We ran r²SCAN on an Ag1 Pd1 Y2(110) slab (P4/mmm, No. 123) (thickness t = 14.9 Å) and found that its surface energy is 1.04 J/m².